## orthorhombic Co2Mn4Si3 in Amm2, #38
r²SCAN results
density: 6.42 g/cm³
energy above competing phases: 35 meV/atom
cohesive energy: 4.44 eV/atom
states at Fermi level: 0.41 per eV per atom